Computed values

W3Ge (space group P4/nmm) / r²SCAN / density 16.70 g/cm³ / energy above competing phases 54 meV/atom / cohesive energy 6.90 eV/atom / states at Fermi level 0.20 per eV per atom
Ti8Ru13Ge7 (space group P4/nmm) / r²SCAN / density 9.38 g/cm³ / energy above competing phases 41 meV/atom / cohesive energy 5.96 eV/atom / states at Fermi level 0.10 per eV per atom
BiAlO3 (space group R-3) / r²SCAN / density 6.27 g/cm³ / energy above competing phases 51 meV/atom / cohesive energy 5.15 eV/atom [experiment: BiAlO3 (perovskite, R3c): density 8.201 g/cm³ (from unit-cell volume)]
Cd2ZnS3 (space group Cmc21) / r²SCAN+rVV10 / density 4.66 g/cm³ / energy above competing phases 3 meV/atom / cohesive energy 3.09 eV/atom
Pd5Zn21 (space group Fmm2) / r²SCAN / density 8.60 g/cm³ / energy above competing phases -6 meV/atom / cohesive energy 2.29 eV/atom / states at Fermi level 0.16 per eV per atom
Sn2Mo3O8 (space group R3m) / r²SCAN / density 5.32 g/cm³ / energy above competing phases 9 meV/atom / cohesive energy 5.43 eV/atom
Cs3K(TeO3)2 (space group P-3) / r²SCAN+rVV10 / density 4.66 g/cm³ / energy above competing phases 13 meV/atom / cohesive energy 3.77 eV/atom
Th3Ni3Sb4 (space group R3m) / r²SCAN / density 8.52 g/cm³ / energy above competing phases 287 meV/atom / cohesive energy 4.89 eV/atom
La2S3 (space group I-42d) / r²SCAN+rVV10 / density 4.98 g/cm³ / energy above competing phases 18 meV/atom / cohesive energy 6.06 eV/atom [experiment: La2S3 (phase not stated): density 4.86 g/cm³, cohesive energy 6.04 eV per atom (heats of formation)]
hcp Ag / r²SCAN / density 10.33 g/cm³ / energy above competing phases 6 meV/atom / cohesive energy 2.86 eV/atom / states at Fermi level 0.27 per eV per atom [experiment: Ag (Fm-3m): density 10.5 g/cm³ (pure), cohesive energy 3 eV per atom (heat of atomization)]
B4AsP3 (space group I-42m) / r²SCAN / density 3.61 g/cm³ / energy above competing phases 13 meV/atom / cohesive energy 5.11 eV/atom
BaThAlP3 (space group Pnma) / r²SCAN / density 5.46 g/cm³ / energy above competing phases 17 meV/atom / cohesive energy 4.93 eV/atom
LaAcN2 (space group Pc), no spin / r²SCAN+rVV10 / density 8.21 g/cm³ / cohesive energy 5.89 eV/atom
Mg4Hf3N7 (space group R3) / r²SCAN / density 7.82 g/cm³ / energy above competing phases 68 meV/atom / cohesive energy 5.73 eV/atom / states at Fermi level 0.37 per eV per atom
Ca2PdC6 (space group P-6m2) / r²SCAN / density 3.31 g/cm³ / energy above competing phases 77 meV/atom / cohesive energy 6.15 eV/atom / states at Fermi level 0.31 per eV per atom
KSiTe2 (space group P-421c) / PBEsol / density 3.68 g/cm³ / energy above competing phases 22 meV/atom